MnPd4Al (Cmmm)
functional: r²SCAN
bulk modulus: 161 GPa

NaBaBi (P-62m, #189)
functional: r2SCAN+rVV10
bulk modulus: 27 GPa

Ti5GaAs2 (I4/mcm, #140)
functional: r²SCAN
bulk modulus: 143 GPa

Ta2Fe3Ge (P63/mmc, #194)
functional: r²SCAN
bulk modulus: 191 GPa

YScRuIr (F-43m, #216)
functional: r²SCAN
bulk modulus: 147 GPa

Nb5Cu4Ge4 (I4/m, #87)
functional: r²SCAN
bulk modulus: 181 GPa

Cu3Ti(PO4)4 (Pm, #6)
functional: r²SCAN
bulk modulus: 45 GPa

Mg2IrAu (P4/mmm)
functional: r²SCAN
bulk modulus: 124 GPa

Sc4Ni2ZnGa (R-3m, #166)
functional: r²SCAN
bulk modulus: 100 GPa

PdPt2Cu3 (P4/mmm, #123)
functional: r²SCAN
bulk modulus: 200 GPa

HfZr3BN3 (Pm-3m)
functional: r²SCAN
bulk modulus: 239 GPa

Ca2Ni6P5 (I4/mmm, #139)
functional: r²SCAN
bulk modulus: 138 GPa

Sr7Ir4O15 (P21, #4)
functional: r²SCAN
bulk modulus: 122 GPa

Sc3Zn4In2 (C2/m, #12)
functional: r²SCAN
bulk modulus: 79 GPa

Zr4SnAsN2 (P-6m2)
functional: r²SCAN
bulk modulus: 160 GPa

V4Al41 (F-43m, #216)
functional: r²SCAN
bulk modulus: 96 GPa